First-principles data

Task: estimate the PBEsol on HSE06 geometries result for interstitial Fe in alpha-aluminum oxide (charge -1, spin 1/2, about C1 symmetry, nucleus: Al with 4 O at 1.79 to 2.04 Å and 1 Fe at 2.16 Å, 2.16 Å from the atom with the most spin) (remark: this charge is never the stable one).
Answer: e²qQ/h of ²⁷Al -14.3 MHz and N↑ − N↓ in the atom's Voronoi cell -0.035 electrons